Calculated properties

Q: What does PBEsol give for cubic Cs2PbCrCl6 [Fm-3m] (spins alternating (101) planes)?
A: The D_calc is 4.194 g/cm3 and the average nearest-neighbour interatomic distance is 2.732 Å.

Q: What does PBEsol give for tetragonal KLiZnTe2 [I-4m2] (remark: without LO-TO splitting)?
A: The maximum zone-center phonon frequency (no LO-TO splitting) is 344 cm^-1.

Task: estimate the CHGNet 0.3.0 (machine-learned potential) result for B-tantalum pentoxide [C2/c] (+2% biaxial strain in the (100) plane, other dimensions held).
Answer: E_strained − E_unstrained 8.421 meV atom⁻¹ and mean in-plane stress (negative in compression) 5.263 GPa

Task: estimate the SevenNet-0 (machine-learned potential) result for cubic NaReF6 [Fm-3m] (remark: without LO-TO splitting).
Answer: maximum zone-center phonon frequency (no LO-TO splitting) 634 cm^-1

Q: What does optPBE-vdW give for cubic HfIrCuIn [F-43m]?
A: The formation energy is -0.42 eV/atom.

Q: What does PBEsol give for Hf3C2 [P-3m1]?
A: The density of states within about 0.2 eV of the Fermi energy is 0.474 states/eV per atom, the G_Hill is 72.72 GPa, the Hill-averaged Young's modulus is 190.9 GPa, the elastic tensor component C11 is 363.5 GPa, the elastic tensor component C12 is 108.6 GPa and the elastic tensor component C13 is 78.12 GPa.

Q: What does MACE-MPA-0 (machine-learned potential) give for rhombohedral ScAuTe2 [R-3m]?
A: The mean atomic volume is 26.8 Å³/atom.

Q: What does HISS give for monoclinic Si2H2Cl4 [P21/c] (at 4 GPa)?
A: The theoretical electronic band gap is 6.06 eV.

Task: estimate the LDA result for NiAl2 [C2/m] (-1.5% biaxial strain in the (100) plane).
Answer: mean atomic volume 12.8 Å³/atom

Q: What does SevenNet-0 (machine-learned potential) give for BiTiO3 [P63/mmc] (remark: without LO-TO splitting)?
A: The maximum zone-center phonon frequency (no LO-TO splitting) is 493 cm^-1.

Task: estimate the r²SCAN result for rhombohedral Sc2C3N6 [R-3c] (at 2.5 GPa) (remark: doubtful).
Answer: reciprocal of the direction-averaged inverse hole effective mass 1.575 mₑ

Task: estimate the rVV10 result for AsSeF [P21].
Answer: average nearest-neighbor distance at the 2-coordinate Se site 2.480 Å

Task: estimate the optPBE-vdW result for monoclinic LaAu2GaO4 [C2/m] (on the lattice of LaAu2AlO4).
Answer: theoretical electronic band gap 0.92 eV

Task: estimate the r²SCAN+D3(BJ) result for TaPtSe3Te [Cm] (+2% biaxial strain in the (100) plane).
Answer: lattice parameter a 13.81 Å, lattice parameter b 3.714 Å, c 6.280 Å, D_calc 8.536 g/cm3, average nearest-neighbour interatomic distance 2.549 Å and shortest bond length from Ta to its first coordination sphere 2.448 Å

Task: estimate the PET-OMAD-S (machine-learned potential) result for cubic Cu4Cd3PbBi4 [P-43m].
Answer: G_Hill 16.24 GPa, Hill-averaged Young's modulus 44.91 GPa, elastic tensor component C11 97.51 GPa, elastic tensor component C12 47.35 GPa, elastic tensor component C44 12.05 GPa and Poisson's ratio (Voigt–Reuss–Hill average) 0.383

Q: What does HSE06 give for monoclinic Ta2Mo5 [C2/m]?
A: The θD from elastic constants is 408.5 K.